HSE gives the (10-10) surface of CaCu2Ge (P63/mmc) (3.6 Å film) a theoretical VBM–CBM gap of 0.00 eV.

PET-OMat-S (machine-learned potential) predicts that MgAs4 (P21/c) has a bulk modulus B0 of 43 GPa.

r²SCAN predicts that a (100) slab of HfMn2P2 (I4/mmm, no. 139) (5.7 Å thin film) has a mean nearest-neighbour distance of 2.351 Å, a distance between the top and bottom atomic planes of the slab of 4.372 Å and a min. internuclear distance of 2.190 Å.

HSE predicts that the (100) surface of RbLiWO4 (I-4) (5.8 Å film) has a theoretical smallest valence-to-conduction band gap at the same k-point of 6.189 eV.

HISS gives TiCoAl (I4mm) a density of states within about 0.4 eV of the Fermi energy of 0.553 states/eV per atom.

GGA-PBEsol gives W_Mo (next to 2 Mo and 6 Ta) in Ta3Mo5 (P4/mmm, no. 123) (sublattice concentration 1/20) a substitution energy of 0.12 eV.

HSE predicts that Zn3Sn5O8 (P4mm, no. 99) (remark: doubtful: it includes the strain energy of another functional's geometry) has an enthalpy of formation of -1.16 eV per atom.

r²SCAN gives Au4InSb (F-43m, no. 216) an enthalpy of formation of 0.03 eV per atom.

GGA-PBEsol predicts that V_Ni^{0} in Ni6In2N (Fm-3m, no. 225) (36 atoms per supercell, pure elements as reference) has an E_f of 0.76 eV.

LDA predicts that a (001) slab of V4AgTe8 (F-43m, no. 216) (10.9 Å thin film) has an electron work function of 5.24 eV.

MACE-MPA-0+D3(BJ) (machine-learned potential) gives V_O^{0} (site 4 of 4) in ZnSnO3 (Pnc2, no. 30) (40 atoms per supercell, pure elements as reference) an E_f of 3.90 eV.

r²SCAN predicts that Co2Cu2Al (I4/mmm, no. 139) has a density of states within about 0.2 eV of the Fermi energy of 0.509 states/eV per atom, a spin polarization around the Fermi energy of -38.69 % and a largest single-site spin moment (m_max) of 1.453 Bohr magnetons.

PBEsol+DMFT gives Si_As (site 2 of 4) in Mn4As6S3 (R3m, no. 160) (sublattice concentration 1/12) a largest local d moment surviving at long times in the paramagnet of 0.318 Bohr magnetons and a maximum instantaneous local moment of a d shell of 1.962 Bohr magnetons.

r²SCAN gives Nb_Ga in V2GaC MAX phase (sublattice concentration 1/8) an a of 2.906 Å, a length of lattice vector c of 12.98 Å, an avg. dopant–NN distance (12 neighbors) of 2.833 Å and a change in cell volume per atom of 0.833 %.

PET-OMAD-S (machine-learned potential) predicts that the (010) surface of TiSn2 (Fddd) (9.7 Å film) has a surface energy per unit area of 1.06 J m-2.

AM05 gives Fe7Al4Ge6 (Im-3m, no. 229) a density of states within about 0.4 eV of the Fermi energy of 0.627 states/eV per atom, a spin polarization around the Fermi energy of -64.53 % and a largest single-site spin moment (m_max) of 1.586 Bohr magnetons.

optB86b-vdW gives a (100) slab of AuAsTe (C2/m, no. 12) (11.9 Å thin film) (remark: doubtful) a density of states within about 0.2 eV of the Fermi energy of 0.416 states/eV per atom.

optB86b-vdW gives Te substituting for P (site 1 of 2) in CaP (P-62m) (1 in 18) (remark: doubtful: it includes the strain energy of another functional's geometry) a substitution energy of 0.56 eV.

GGA-PBEsol gives the (101) surface of Fe4Pt5Ni4 (I4/m) (6.9 Å film) a surface energy per unit area of 2.60 J m-2.

r²SCAN gives C_i^{0} in NaBa3Ru2O9 (P-3m1, no. 164) (calculated in a cell of 30 atoms) a density of states within about 0.4 eV of the Fermi energy of 0.492 states/eV per atom.

r²SCAN predicts that FeRhCu2 (I-4m2, no. 119) has an a of 3.736 Å, a length of lattice vector c of 7.096 Å, a mass density of 9.587 g cm⁻³, a mean nearest-neighbour distance of 2.576 Å and a min. internuclear distance of 2.576 Å.

GGA-PBEsol predicts that LaMn4Se8 (R-3m, no. 166) has an a of 7.034 Å and a length of lattice vector c of 20.13 Å.

r2SCAN+D3(BJ) gives Sb2SSe2 (R3m, no. 160) an a of 3.979 Å and a length of lattice vector c of 28.57 Å.

PBEsol+SOC gives Fe2Co3Pt4 (C2/m, no. 12) a magnetic moment per atom of 1.35 Bohr magnetons per atom.